First-principles data

Calculations on the (010) face of TiTaAl4 (space group Cmcm) (6.1 Å film) with DFT (PBEsol) yield a workfunction of 4.3 eV.
Calculations on an isolated sheet of Sc2CF2 (space group P-3m1) (4 layers) with vdW-DF3-opt1 yield a cleaving energy of 0.4 J/m².
With HSE06 hybrid DFT, we obtain for Zr4P3S (space group R-3m) a DOS within ~0.4 eV of EF of 0.353 states/eV per atom.
Calculations on the (010) surface of Ti2TaNbO8 (space group Immm) (9.9 Å film) with HSE06 hybrid DFT yield a net magnetization of 0.2 Bohr magnetons per atom.
Calculations on a neutral interstitial carbon atom in NbRh7 (space group Fm-3m) (32-atom cell) with r2SCAN+rVV10+SOC yield a DOS within ~0.4 eV of EF of 0.982 states/eV per atom.
Calculations on the (100) face of Li2RaSnSe4 (space group I-42m) (10.7 Å film) with TASK yield an ionization potential (IP) of 6.2 eV.
With DFT (PBEsol), we obtain for a film, in (110) orientation, of Cs2NaScH6 (about 9 Å thick, with F for the outermost H) an out-of-plane distance between the outermost atoms of 8.890 Å and a nearest-neighbor distance between a substituted site and the rest of the film of 1.920 Å.
Calculations on the (010) face of Sr5Si4 (space group C2/m) (4.8 Å film) with DFT-LDA yield a workfunction of 1.0 eV.
With HSE06 hybrid DFT, we obtain for the (001) face of SrCuInS3 (space group P2_1/m) (8.1 Å film) a calculated direct band gap of 1.512 eV.
With r2SCAN meta-GGA, we obtain for CaMg5Ag2 (space group Immm) a length of lattice vector a of 3.827 Å, a lattice constant b of 8.726 Å, a unit cell dimension c of 11.00 Å, a crystallographic density Dx of 3.411 g cm⁻³, an average nearest-neighbor distance ⟨dNN⟩ of 2.878 Å and a minimum distance between any two atoms of 2.816 Å.
With r2SCAN meta-GGA, we obtain for the (100) face of Cd3Hg2Te5 (space group Imm2) (4.6 Å film) an ionization potential (IP) of 5.4 eV.
With SOGGA, we obtain for Ni2GeO4 (nickel germanate) (space group I4_1/amd) a calculated largest spacing between adjacent energy levels near the Fermi level of 0.603 eV and a calculated E_LUMO − E_HOMO of 0.603 eV.
Calculations on PdNi (space group P3m1) with r2SCAN meta-GGA yield an average volume per atom of 13 Å³ per atom.
Calculations on the (101) surface of PdAgSn4 (space group P4/mmm) (11.4 Å film) with HSE06 hybrid DFT (remark: doubtful) yield a DOS within ~0.2 eV of EF of 0.379 states/eV per atom.
With r2SCAN meta-GGA, we obtain for Si2N2O (space group Cmc21) a calculated largest spacing between adjacent energy levels near the Fermi level of 5.611 eV and a calculated E_LUMO − E_HOMO of 5.611 eV.
Calculations on an indium atom occupying a gold lattice site (next to 6 Sb) in Au4GeSb3 (space group Pm-3m) (1 in 16) with HSE06 hybrid DFT yield a substitution energy E_sub of -0.1 eV.
Calculations on the (100) face of Zr8Au (space group I4/mmm) (9.6 Å film) with EAM (force field) yield a γ_surf of 1.5 J/m².
Calculations on Hf12Ga3SiC8 (space group P-62m) (far pair) with r2SCAN meta-GGA yield a DOS within ~0.4 eV of EF of 0.206 states/eV per atom and an E(pair) − E(isolated defects) of -0.303 eV.
Calculations on ZrFeOs2B2 (space group Cmmm) with MACE-MPA-0 (machine-learned potential) yield an E_form of -0.4 eV per atom.
With HISS, we obtain for a neutral Cs-on-Na antisite in Cs2NaVO4 (space group P21/m) (32-atom cell) a calculated largest spacing between adjacent energy levels near the Fermi level of 6.263 eV and a calculated E_LUMO − E_HOMO of 6.263 eV.
Calculations on KNa7O4 (space group P3m1) with DFT (PBEsol) yield an average electron effective mass of 0.28 m_e.
With PBEsol+DMFT, we obtain for YMn2B2 (space group I4/mmm) a largest local d moment surviving at long times in the paramagnet of 0.863 Bohr magnetons, a largest instantaneous d-shell moment m_inst of 2.083 Bohr magnetons and a QP mass enhancement of 2.132.
Calculations on the (11-20) face of BaOsCoO6 (space group P312) (5.1 Å film) with r2SCAN meta-GGA yield a largest local spin magnetic moment μ_spin of 2.624 Bohr magnetons.
With TM, we obtain for Ba substituting for Sr (9-fold site) in SrGe2 (space group Pnma) (1 in 8) a calculated largest spacing between adjacent energy levels near the Fermi level of 0.526 eV and a calculated E_LUMO − E_HOMO of 0.526 eV.
Calculations on RuPd3Si3Ge (space group Pm) with optPBE-vdW yield an E_form of -0.4 eV per atom.
Calculations on YZrCo2 (space group P4/mmm) with r2SCAN-L yield a DOS within ~0.2 eV of EF of 0.471 states/eV per atom, a spin polarization near EF of 46.92 % and a largest local spin magnetic moment μ_spin of 1.010 Bohr magnetons.
With vdW-DF, we obtain for HfTiV2Mo8 (space group Pmm2) a DOS within ~0.4 eV of EF of 1.042 states/eV per atom.
Calculations on PbGe3SSe3 (space group Cm) with PET-OMat-S (machine-learned potential) yield an E_form of -0.3 eV per atom.
With HSE06+D3(BJ), we obtain for an arsenic atom occupying a selenium lattice site (site 3 of 7) in Nb2W2Se7Te (space group P1) (1 in 14) (remark: doubtful: the cells may differ in a second way, such as a distortion that only some of them made, so their differences needn't come from the stated change) a substitution energy E_sub of 1.6 eV.
With PET-OMAD-S (machine-learned potential), we obtain for the (11-20) face of InAl3P3Sb (space group R3m) (10.1 Å film) a γ_surf of 0.7 J/m².
With PBEsol+DMFT, we obtain for Cs substituting for K in KFeFCl2 (space group P4/mmm) (1 in 6) a largest local d moment surviving at long times in the paramagnet of 3.880 Bohr magnetons and a largest instantaneous d-shell moment m_inst of 3.895 Bohr magnetons.
Calculations on a zinc atom occupying an indium lattice site in Mg2NbIn (space group P4/mmm) (1 in 8) with DFT (PBEsol) yield a DOS within ~0.4 eV of EF of 0.416 states/eV per atom.